First-principles data

TiTaC2 (#25), neutral missing titanium atom (v_{Ti}), 32-atom supercell, elemental reference states / SevenNet-l3i5 (machine-learned potential) / formation energy 5.4 eV
rutile SnO2, neutral lithium interstitial (Li_{i}), cell size N_atoms = 24 / GGA-PBE / largest displacement of a host atom 0.121 Å
rock-salt LaSe(110) slab, d_slab = 6.4 Å / r²SCAN / surface energy 0.9 J/m^2
PbSnSTe (#160), gallium substitutional on lead (Ga_{Pb}), Ga doping level: 25% / DFT-LDA (remark: doubtful) / total magnetization of the cell 0.111 Bohr magnetons / maximum local spin moment 0.035 Bohr magnetons
Sn2ZrTiO6 (P4mm) / LDA+U (remark: doubtful: it relaxed to a cell whose proportions differ from the given one's by over 8%) / hole effective mass mh* harmonically averaged over directions 0.468 m₀
Zr3Ga2(100) slab (#127), d_slab = 3.6 Å / GGA-PBE / average DOS within approximately ±0.2 eV of the Fermi level 1.524 states/eV per atom
ScCu2N2Cl (#187), zirconium substitutional on scandium (Zr_{Sc}), 1/4 substitution / r²SCAN / cell parameter a 3.206 Å / c 8.755 Å / average distance from the dopant site to its 6 nearest neighbors 2.241 Å / lattice volume change on a per-atom basis 1.002 %
Ir4ZnAlB4 (#12), neutral missing iridium atom (v_{Ir}) (site 1 of 2), cell size N_atoms = 30 / r²SCAN (remark: doubtful: the average over energy may be far from the value at the Fermi level itself, and can even change the other way) / average DOS within approximately ±0.4 eV of the Fermi level 0.209 states/eV per atom
Si3CGe2(11-20) slab (#156), d_slab = 7.3 Å / AM05 / workfunction 4.5 eV
β-GaAlO3(100) slab, d_slab = 5.9 Å / GGA-PBEsol / electron affinity (EA) 4.0 eV
SiC (#44), gallium substitutional on silicon (Ga_{Si}), biaxial ε∥ = -3% on (110), doping level 1/16 / GGA-PBE (remark: doubtful: it includes the strain energy of another functional's geometry) / substitution energy E_sub 3.0 eV
InGaNAs (P3m1), (11-20) surface, 3.6 Å film / r²SCAN+D3(BJ) (remark: doubtful: it includes the strain energy of another functional's geometry) / surface energy 0.1 J/m^2
BiTaSe4 (Cm), sheet, 1 layer / PBE+D3(BJ) / average DOS within approximately ±0.2 eV of the Fermi level 0.262 states/eV per atom
InSb3Se3Te3 (#6), 2D form, number of layers: 2 / r²SCAN+rVV10 (remark: doubtful) / electron affinity (EA) 5.0 eV
TaWN2(11-20) slab (#156), d_slab = 9.0 Å / GGA-PBEsol / average DOS within approximately ±0.2 eV of the Fermi level 0.415 states/eV per atom
Na2MgSeS (#24) / MACE-MPA-0 (machine-learned potential) / transverse sound velocity vt of the polycrystalline aggregate 2.390 km s⁻¹ / Debye temperature from elastic constants 263.8 K